Calculated properties

amorphous SiO2 network, one Kr atom, bottleneck of one cell, ring = 8 Si + 8 O, d(bottleneck center–nearest atom) = 2.05 Å in the unperturbed host, guest–host d_min = 2.69 Å for Kr···O by transition-state theory on r²SCAN+rVV10 (remark: not checked against measurements; a learned potential made the glass; may hold only below about 10^5 Pa; uncertain by an order of magnitude or more) -> log10 of that cell's dilute-gas permeability in mol/(m s Pa) at 25 °C -42.1